Simulation summary

At the rev-vdW-DF2 level, adsorbed CH₂CHC(O)CHCCC on Ir(211) shows a shortest C–Ir bond length between adsorbate and surface of 1.94 Å, a shortest O–Ir bond length between adsorbate and surface of 2.05 Å, a d_max(C-C) within the adsorbate of 1.47 Å and an adsorbate C–O bond length of 1.30 Å.